DFT results

DFT-HSE06 gives tetragonal MgBeGe$_2$P$_4$ (I$\bar{4}$, no. 82) a calculated E$_g$ of 2.0 eV.

RS-DDH predicts that rhombohedral MgLa$_2$HfO$_6$ (R$\bar{3}$, no. 148) (on the lattice of MgLa2GeO6) has a calculated E$_g$ of 6.9 eV.

DFT-HSE06 predicts that BiGaWO6 (P312) (remark: doubtful: two programs disagree under PBEsol) has a calculated E$_g$ of 2.7 eV.

DFT-HSE06 predicts that trigonal Mn$_3$Si$_2$Te$_6$ (P$\bar{3}$1c, no. 163) (remark: not the ground state) has a calculated E$_g$ of 0.0 eV.